With r2SCAN, we obtain for CrPS [No. 198] a per-atom electron population of the occupied Cr(3d) states of 4.8, a barycentre of the filled part of the Cr 3d band referenced to the valence band edge Ev of -1.77 eV, a per-atom electron population of the occupied P(3p) states of 3.6, a barycentre of the filled part of the P 3p band referenced to the valence band edge Ev of -2.65 eV, a per-atom electron population of the occupied S(3p) states of 4.5 and a barycentre of the filled part of the S 3p band referenced to the valence band edge Ev of -3.83 eV.
With r2SCAN+rVV10, we obtain for C15H22N2 [No. 4] an energy above the ground-state hull of 140 meV per atom, an atomisation energy per atom of 4.60 eV per atom and a D_calc of 1.17 g/cm3.